crystal, symmetry, functional, result
C18H12N2NiS2, P21/c, r2SCAN+rVV10, first-neighbor distance r(H–C) 1.08 Å; first-neighbor distance r(N–C) 1.32 Å; nearest-neighbour C–C distance 1.37 Å; first-neighbor distance r(C–S) 1.74 Å; first-neighbor distance r(N–Ni) 2.04 Å
Cs2 F6 Ga1 Rb1, Fm-3m, DFT-r2SCAN, first-neighbor distance r(Ga–F) 1.90 Å; first-neighbor distance r(Rb–F) 2.67 Å; first-neighbor distance r(Cs–F) 3.26 Å
Hf1 Pd1 Pt1 Zn1, I-4m2, DFT-r2SCAN, first-neighbor distance r(Hf–Pd) 2.79 Å; first-neighbor distance r(Hf–Pt) 2.79 Å; first-neighbor distance r(Pd–Zn) 2.79 Å
F9 Sb1 Xe2, Cc, r2SCAN+rVV10, first-neighbor distance r(Sb–F) 1.89 Å; first-neighbor distance r(Xe–F) 1.94 Å
Ga3 La3 Si2, Cmcm, DFT-r2SCAN, nearest-neighbour Ga–Ga distance 2.41 Å; first-neighbor distance r(Ga–Si) 2.45 Å; first-neighbor distance r(La–Ga) 3.09 Å; first-neighbor distance r(La–Si) 3.13 Å
Ba3 Fe1 O9 Sn2, P-3m1, r2SCAN+U, first-neighbor distance r(Fe–O) 1.99 Å; first-neighbor distance r(Sn–O) 2.05 Å; first-neighbor distance r(Ba–O) 2.85 Å
C18H8F2S2, P21/c, r2SCAN+rVV10, first-neighbor distance r(C–H) 1.08 Å; first-neighbor distance r(C–F) 1.35 Å; nearest-neighbour C–C distance 1.38 Å; first-neighbor distance r(C–S) 1.74 Å
Ga9 Sr3 Zn2, Immm, DFT-r2SCAN, first-neighbor distance r(Zn–Ga) 2.61 Å; nearest-neighbour Ga–Ga distance 2.63 Å; first-neighbor distance r(Sr–Ga) 3.20 Å
CsAlVO(PO4)2·H2O, P21/c, r2SCAN+U, first-neighbor distance r(H–O) 0.96 Å; first-neighbor distance r(P–O) 1.51 Å; first-neighbor distance r(V–O) 1.59 Å; first-neighbor distance r(Al–O) 1.72 Å; first-neighbor distance r(Cs–O) 3.13 Å
Br6 Ca1 Cl2 Sr3, C2/m, r2SCAN+rVV10, first-neighbor distance r(Ca–Br) 2.88 Å; first-neighbor distance r(Sr–Cl) 2.90 Å
Ca1 In3 Sc2, P4/mmm, DFT-r2SCAN, first-neighbor distance r(Sc–In) 3.08 Å; first-neighbor distance r(Ca–In) 3.30 Å
Ba2 H8 O8 Pt1, Pbca, DFT-r2SCAN, first-neighbor distance r(O–H) 0.96 Å; first-neighbor distance r(Pt–O) 2.01 Å; first-neighbor distance r(Ba–O) 2.72 Å
Au1 Te6 V2, C2/m, r2SCAN+rVV10, first-neighbor distance r(V–Te) 2.63 Å; first-neighbor distance r(Au–Te) 2.65 Å
Sr2Au3ZnGa4, P-4m2, DFT-r2SCAN, first-neighbor distance r(Au–Ga) 2.59 Å; first-neighbor distance r(Zn–Ga) 2.61 Å; first-neighbor distance r(Sr–Ga) 3.38 Å
As4 Ni3 Pd1 Y2, P-4m2, DFT-r2SCAN, first-neighbor distance r(Ni–As) 2.30 Å; first-neighbor distance r(Pd–As) 2.48 Å; first-neighbor distance r(Y–As) 3.12 Å
S6 Sb3 Y1, P21/m, r2SCAN+rVV10, first-neighbor distance r(Sb–S) 2.45 Å; first-neighbor distance r(Y–S) 2.79 Å
Ca1 Ir2 Si1 Zn1, P4/nmm, DFT-r2SCAN, first-neighbor distance r(Ir–Si) 2.32 Å; first-neighbor distance r(Ir–Zn) 2.55 Å; first-neighbor distance r(Ca–Ir) 3.06 Å
RbLiPaCl6, P-31c, r2SCAN+rVV10, first-neighbor distance r(Li–Cl) 2.58 Å; first-neighbor distance r(Pa–Cl) 2.65 Å; first-neighbor distance r(Rb–Cl) 3.23 Å
Mn3 Ni3 O16 Te2, Cm, r2SCAN+U, first-neighbor distance r(Mn–O) 1.85 Å; first-neighbor distance r(Ni–O) 1.86 Å; first-neighbor distance r(Te–O) 1.89 Å
Ce1 Ge3 Pd5, Pnma, DFT-r2SCAN, first-neighbor distance r(Pd–Ge) 2.44 Å; first-neighbor distance r(Ce–Ge) 3.15 Å
Mg3 Si2, P4/mbm, DFT-r2SCAN, nearest-neighbour Si–Si distance 2.33 Å; first-neighbor distance r(Mg–Si) 2.75 Å
Cr1 Cs1 O2 P2 Se5, P1, r2SCAN+rVV10, first-neighbor distance r(P–O) 1.55 Å; first-neighbor distance r(Cr–O) 1.91 Å; first-neighbor distance r(P–Se) 2.18 Å; first-neighbor distance r(Cs–O) 3.05 Å
Ag1 Al2 Ga1 La1, Imm2, DFT-r2SCAN, first-neighbor distance r(Ga–Al) 2.52 Å; first-neighbor distance r(Ag–Al) 2.61 Å; first-neighbor distance r(La–Ga) 3.30 Å
Zr4TaFe5, P4/mmm, DFT-r2SCAN, first-neighbor distance r(Ta–Fe) 2.65 Å; first-neighbor distance r(Zr–Fe) 2.73 Å